Calculated properties

α-WB (I41/amd) (+1.5% uniaxial strain along [100]) was studied in DFT-r2SCAN, where its lattice parameter c equals 16.83 angstrom, its D_calc equals 15.49 g/cm3, its average nearest-neighbour interatomic distance equals 2.112 angstrom, its shortest bond length from W to its first coordination sphere equals 2.330 angstrom, its distance from W to its farthest first-shell neighbor equals 2.473 angstrom and its mean transverse strain ε_trans equals -0.424 %. In experiments on unstrained WB (α-MoB type, tetragonal, I41/amd), a = 3.115, c = 16.92 Å. In experiments on unstrained WB (δ, tetragonal, I41/amd), the density is 15.74 g/cm³ (theoretical (X-ray) density). Within HSE06+D3(BJ), A7 P (R-3m) (+0.5% [1-100] uniaxial strain) is found to have a density of states N(E) averaged over approximately EF ± 0.2 eV of 0.108 states/eV per atom. Au9In4 (P-43m) (+3% biaxial strain in the (001) plane) was studied in DFT-r2SCAN (remark: doubtful), where its average nearest-neighbour interatomic distance equals 2.810 angstrom, its shortest bond length from In to its first coordination sphere equals 2.767 angstrom and its distance from In to its farthest first-shell neighbor equals 3.271 angstrom. Within DFT-HSE06, LuBiO4 (P21/c) (-0.5% [001] uniaxial strain) is found to have a calculated direct band gap of 2.434 eV.